Simulation summary

Compound  Symmetry  Case  Functional  Ionization potential [eV]
SrPtTeO6(11-20) surface  P312  7.9 Å film  DFT (r2SCAN)  6.0